Calculated properties

Q: What does DFT (PBE) give for Na3RbF4 (Cmmm)?
A: The G$_H$ is 10.59 GPa and the aggregate Young's modulus Y (VRH) is 29.02 GPa.

Q: What does DFT (PBEsol) give for Nb5N6 (P63/mcm) (+3.6% uniaxial strain along [11-20], other dimensions held)?
A: The mean nearest-neighbor separation is 2.148 Å, the minimum distance from Nb to its nearest neighbors is 2.130 Å and the d$_{max}$ from Nb to its first coordination shell is 2.217 Å.

Q: What does DFT-LDA give for a 2D form of Ge$_2$MnTe$_4$ (remark: doubtful)?
A: The vacuum work function is 4.93 eV.

Q: What does DFT (PBE) give for Ba$_2$FeO$_6$Sn (No. 47)?
A: The net spin moment is 0.39 μB per atom.

Task: estimate the SevenNet-0 (machine-learned potential) result for CGeSiSn (No. 156) (at 16 GPa) (remark: doubtful: it relaxed to a cell whose proportions differ from the given one's by over 8%).
Answer: volume 15.8 Å^3/atom

Task: estimate the PET-OMat-S (machine-learned potential) result for Ba$_4$O$_{10}$Ti$_3$ (No. 64) (at 3 GPa).
Answer: volume 14.0 Å^3/atom

Q: What does GW (G0W0@PBE) give for Cd$_2$SeTe (No. 156) (biaxial ε$_∥$ = +3%, (0001) plane)?
A: The computed direct band gap is 0.855 eV.

Q: What does DFT (PBEsol) give for L12 AgAu$_3$ (No. 221)?
A: The D$_{calc}$ is 17.22 g cm⁻³, the mean nearest-neighbor separation is 2.877 Å, the a is 4.069 Å and the Ag-site bond length averaged over the 12 nearest neighbours is 2.877 Å.

Task: estimate the HSE06@PBE result for MgZn5O6 (P3m1) (+2% biaxial strain in the (0001) plane).
Answer: computed direct band gap 2.797 eV

Q: What does HSEsol give for S$_3$SeZn$_4$ (No. 6)?
A: The computed direct band gap is 2.879 eV.

Task: estimate the DFT (PBE) result for brookite O$_2$Ti (No. 61) (biaxial ε$_∥$ = -1.5%, (100) plane).
Answer: strain energy E$_s$ 4.317 meV atom⁻¹ and average in-plane normal stress (+ tensile, − compressive) -4.303 GPa

Task: estimate the DFT (PBE) result for Cl$_2$INa$_3$ (No. 164) (biaxial ε$_∥$ = +0.8%, (0001) plane) (remark: without LO-TO splitting).
Answer: highest optical phonon frequency at Γ 205 1/cm

Task: estimate the r2SCAN meta-GGA result for AlGaN$_2$ (No. 156) (biaxial ε$_∥$ = -2.4%, (11-20) plane).
Answer: strain energy E$_s$ 16.44 meV atom⁻¹ and average in-plane normal stress (+ tensile, − compressive) -10.07 GPa

Q: What does DFT (PBE) give for a sheet of GeSe (-2% biaxial strain in its plane)?
A: The mean nearest-neighbor separation is 2.548 Å, the geometric thickness (center to center of the outermost atoms) is 2.664 Å, the minimum distance from Se to its nearest neighbors is 2.548 Å and the d$_{max}$ from Se to its first coordination shell is 2.651 Å.

Q: What does MACE-MPA-0 (machine-learned potential) give for Al$_2$AsP (No. 31) (remark: without LO-TO splitting)?
A: The highest optical phonon frequency at Γ is 405 1/cm.

Q: What does rigid-ion Morse (force field) give for Al$_2$BaO$_6$Sn (No. 155) (remark: without LO-TO splitting)?
A: The highest optical phonon frequency at Γ is 847 1/cm.

Q: What does HSE06@PBE give for AlB$_5$N$_6$ (No. 156) (uniaxially strained by +1% along [1-100])?
A: The computed direct band gap is 6.176 eV.

Task: estimate the DFT (PBEsol) result for O$_6$Ti$_2$Zr (No. 5) (biaxial ε$_∥$ = -1.5%, (100) plane).
Answer: a 10.34 Å, lattice parameter b 5.643 Å, lattice constant c 6.311 Å, D$_{calc}$ 2.553 g cm⁻³, mean nearest-neighbor separation 1.823 Å and minimum distance from Zr to its nearest neighbors 1.954 Å
In experiments on unstrained O6Ti2Zr (srilankite, Pbcn), the density is 4.77 g/cm³.

Q: What does DFT (PBEsol) give for HgSe$_2$Zn (No. 156) (uniaxially strained by +1.2% along [1-100])?
A: The strain averaged over the two transverse directions is -0.423 %.

Task: estimate the DFT (PBEsol) result for CMoNTi (No. 8) (biaxial ε$_∥$ = -1.2%, (001) plane).
Answer: a 5.034 Å, lattice parameter b 8.746 Å, lattice constant c 5.677 Å, D$_{calc}$ 6.771 g cm⁻³, mean nearest-neighbor separation 2.012 Å and minimum distance from C to its nearest neighbors 1.975 Å

Task: estimate the rSCAN result for a 2D form of Cl$_3$Y (fixed InCl$_3$ cell).
Answer: electron affinity 3.58 eV

Task: estimate the DFT (PBE) result for HfSe$_8$Ti$_2$Zr (No. 25) (biaxial ε$_∥$ = +1%, (001) plane) (remark: doubtful: the average over energy may be far from the value at the Fermi level itself, and can even change the other way).
Answer: density of states within about 0.4 eV of the Fermi energy 0.331 states/eV per atom

Task: estimate the SevenNet-0 (machine-learned potential) result for HfWTi2C4 (C2/m).
Answer: G$_H$ 108.3 GPa, aggregate Young's modulus Y (VRH) 286.1 GPa, Poisson's ratio (Voigt–Reuss–Hill average) 0.321, longitudinal wave velocity of the polycrystalline aggregate 6.510 km s⁻¹, speed of sound (shear waves, polycrystal) 3.341 km s⁻¹ and Debye temperature derived from elastic moduli 503.5 K

Task: estimate the DFT (PBEsol) result for C$_4$CaZr (No. 2).
Answer: a 3.514 Å, lattice parameter b 3.908 Å, lattice constant c 6.429 Å, D$_{calc}$ 3.921 g cm⁻³ and mean nearest-neighbor separation 1.659 Å